Calculated properties

low-cristobalite SiO2(101) (single-silanol coverage: 4.9 nm⁻²), band of the bend of HfH bonded to five C, N and O (mixed with the torsion of OH bonded to Si; one mode per cell) at the reacting site after the step O-Hf(C5H5)(NMe2)2* → O-HfH(C5H5)(NMe2)* + MeN=CH2 (earlier: HfCp(NMe2)3 binds at O-H and loses NMe2 as HNMe2), cell area 1.6 nm²
functional: r2SCAN+rVV10
remark: the product may have lower forms
weight of the assigned motion in the band: 59 %